DFT results

With r2SCAN+rVV10, we obtain for the etch step *Y + *OH + HF(g) + HF(g) → *Y-F + HF(g) + H2O(g) (HF turning OH into H2O, with a second HF as the proton's relay) on hydroxylated bixbyite Y2O3(111), with 3.1 bridging OH per nm² (1.94 nm² cell) (remark: the saddle covers only a later part of the step; the saddle may be that of another motion) a ΔE$_{ZPE}$ for the forward barrier, taken from the beginning of the path of -0.01 eV and a zero-point energy correction to the transition-state energy, relative to the separated reactants of 0.18 eV. Calculations on randomly distributed substitutional Co on Cu sites in copper in Fm$\bar{3}$m (12.0 per 100 lattice sites, begun with parallel moments) with LDA on PBEsol geometries (remark: from only two cells) yield a density of states at the Fermi level of 0.57 states/(eV atom). Calculations on the formation of MoO(HCOO)(OH)Cl$_{2}$ from MoO$_{2}$Cl$_{2}$ and HCOOH via gas-phase addition with ωB97X-D3(BJ) yield a change in entropy from reactants to products at 298 K and 1 bar of -175.6 J/(mol K) and a reaction zero-point energy change ΔE$_{ZPE}$ of 2.5 kJ/mol. Calculations on an In atom (bonded to 6 O at 2.08 to 2.35 Å) in amorphous In-Zn oxide (In:Zn = 2:1) (defect-free, quenched sample 8) with LAK on r2SCAN geometries (remark: such values missed their lab check, which had only other elements; a learned potential made the glass) yield a ¹¹⁵In C_Q of -87 MHz. Calculations on an N atom (bonded to 2 C and Ta; one of 3 alike) of intact adsorbed Ta(NMe2)5 on pristine α-Al$_{2}$O$_{3}$(0001) (coverage 0.73 per nm²) with PBEsol ΔSCF on r2SCAN+rVV10 geometries (remark: its lab check passed, but had no case like this; partly dissociated, with a bond stretched by over 18%; at best metastable, as a reacted form is lower) yield a binding energy E$_{b}$ of the nitrogen 1s level with respect to the vacuum level of the surface without adsorbates (calibrated to one measured line) of 403.87 eV. Calculations on the band of the N-C stretch of CH3 bonded to N (mixed with the N-C stretch of CH2 bonded to C and N; C-C stretch of CH3 bonded to C; the 2nd highest in wavenumber of 3 such; 2 modes per cell) at the reacting site after the step O-H* + Hf(NEtMe)4 → O-Hf(NEtMe)3* + HNEtMe on amorphous SiO$_{2}$ with 4.1 OH/nm² (1.5 nm² cell) with r2SCAN+rVV10 (remark: such values missed their lab check in r2SCAN+rVV10; one small patch, and a learned potential made the glass; the product may have lower forms) yield a harmonic vibrational frequency (intensity-weighted average) of 1126 cm⁻¹. Calculations on aluminum-site tungsten in wurtzite aluminium nitride (charge +2, spin 1/2, about Cs symmetry, nucleus: Al with 4 N at 1.85 to 1.94 Å, 3.21 Å from the atom with the most spin, mean of 2 alike) with r2SCAN on HSE06 geometries yield a ²⁷Al quadrupolar coupling constant of 7.25 MHz and a ∫(ρ↑ − ρ↓) dV over the atom's Voronoi cell of 0.010 electrons. Calculations on oxygen-site nitrogen in zircon (ZrSiO$_{4}$) (net spin 1 μB at charge 0 and 0 μB at charge -1) with r²SCAN (remark: this method missed its lab check) yield an acceptor level (0/-1) above E$_{v}$ of 1.69 eV and an acceptor level (0/-1) below E$_{c}$ of 3.54 eV. Calculations on the reaction Ti(CH3)Cl3* → TiCl3* + CH3* on Si-terminated C54-TiSi2(111) precovered with 8.8 CH3 per nm² (1.36 nm² cell) with harmonic transition-state theory on r2SCAN+rVV10//rev-vdW-DF2 (remark: the same calculation in rev-vdW-DF2 missed its lab check on clean surfaces' barriers; the surface itself rearranges; the layer rearranges into a higher form than its reference, and a lower one may exist; may include a further rebuilding of the surface; only an estimate, as no saddle converged; may be too fast, as any rise to the separated fragments isn't counted) yield a common logarithm of the reaction probability per surface collision from the gas phase at 300 °C, layer blocking not included of -20.3. Calculations on tellurium-site chlorine adjacent to interstitial hydrogen in sphalerite-type cadmium(II) telluride (charge 0) with r²SCAN (remark: such values missed their lab check, which had only other elements) yield a defect-induced change in the 3d binding energy of one cadmium atom 2.2 Å from the center of the defect (initial-state model, relative to the perfect crystal) of -0.06 eV, a defect-induced change in the 3d binding energy of one cadmium atom 2.4 Å from the center of the defect (initial-state model, relative to the perfect crystal) of -0.07 eV, an initial-state Cd 3d BE shift vs. the perfect crystal (avg. of 2 atoms, 3.4 Å from defect center) of 0.02 eV, an initial-state Te 3d BE shift vs. the perfect crystal (avg. of 2 atoms, 4.3 Å from defect center) of -0.07 eV, an initial-state Te 3d core-level binding energy shift relative to the pristine crystal, averaged over 2 atoms at 4.4 Å from the defect center (lower value of 2 inequivalent site types at that distance) of -0.08 eV and an initial-state chemical shift of the tellurium 3d binding energy, referenced to the perfect lattice, for the atom with the higher value of 2 distinct kinds lying 4.4 Å from the centre of the defect of 0.07 eV. Calculations on the reaction GeH4(g) → GeH3* + H* (dissociative adsorption; GeH3 goes to the Ga atom and H to the As atom) at two bonded surface atoms (bare Ga and bare As) on clean GaAs(110) (1.35 nm² cell) with transition-state theory on rev-vdW-DF2//r2SCAN+rVV10 (remark: r2SCAN+rVV10 missed its lab check on barriers) yield a log10 of the gas-surface reaction rate in s⁻¹ per free site at a reactant gas pressure of 1 Torr and 400 °C of -2.8, a log10 of the gas-surface reaction rate in s⁻¹ per free site at a reactant gas pressure of 1 Torr and 550 °C of -1.6, a log10 of the gas-surface reaction rate in s⁻¹ per free site at a reactant gas pressure of 1 Torr and 700 °C of -0.7, a log k (base 10, s⁻¹) referenced to the adsorbed state, T = 400 °C of 4.7, a log k (base 10, s⁻¹) referenced to the adsorbed state, T = 550 °C of 6.1 and a log k (base 10, s⁻¹) referenced to the adsorbed state, T = 700 °C of 7.1. With ωB97X-D3(BJ), we obtain for gaseous dmae⁺ (singlet, rearranged, cation of: 2-dimethylaminoethoxyl radical) a shortest C–N distance of 1.494 angstrom and a shortest C–O distance of 1.204 angstrom.